Simulation summary

| compound | case | theory | remark | distortion energy of the surface on adsorption [eV] | adsorbate contribution to the deformation energy [eV] | interaction energy between the deformed adsorbate and the deformed surface [eV] | adsorption energy contribution from nonlocal vdW correlation [eV] |
|---|---|---|---|---|---|---|---|
| EtOH adsorbed on bare GaN(10-10) | coverage 1.01 per nm², intact | r2SCAN+rVV10 | at best metastable, as a reacted form is lower in r2SCAN+rVV10 | 0.30 | 0.47 | -2.54 | -0.27 |